| crystal | symmetry | system | theory | remark | result |
|---|---|---|---|---|---|
| Hg$_2$AsCl$_2$ | C2/m, No. 12 | neutral As vacancy (site 2 of 2), supercell size: 40 atoms | HSE06 | - | calculated gap between filled and empty levels 0.145 eV; largest spin moment on one atom 0.112 μB |
| IrNi5 | Cm | (010) surface, 7.6 Å film | PBEsol | - | density of states within about 0.2 eV of the Fermi level 1.665 states/eV per atom; spin polarisation near the Fermi level -54.61 %; largest spin moment on one atom 0.817 μB |
| In$_2$Ga$_2$BAs$_5$ | I$\bar{4}$m2, No. 119 | P at the As position (next to 4 Ga), 1 out of 25 | r2SCAN | - | lattice constant a 3.958 Å; lattice constant c 29.10 Å; mean distance from the doped site to its 4 nearest neighbours 2.375 Å; change in volume per atom -0.472 % |
| Yb$_3$Si$_5$ | P31m, No. 157 | Sn at the Si position (3-fold site), 1 out of 15 | r2SCAN | doubtful | mean distance from the doped site to its 3 nearest neighbours 3.141 Å; change in volume per atom 2.648 % |